Calculated properties

With transition-state theory on optB88-vdW//r²SCAN+rVV10, we obtain for MoO2Br2 adsorbed on a full inhibitor layer of acetic acid (bound by AcOH → C2H3O* + O* + ½ H2; 3.9 per nm²), less one molecule per cell, on bare Mo(110) (1.54 nm² cell) (remark: not checked against measurements; with estimated vibrations) an Arrhenius activation energy for molecular desorption (400 °C) of 2.68 eV, a decadic logarithm of the molecular desorption rate constant in s⁻¹ at 250 °C of -7.6, a decadic logarithm of the molecular desorption rate constant in s⁻¹ at 400 °C of -1.9 and a decadic logarithm of the molecular desorption rate constant in s⁻¹ at 550 °C of 1.8.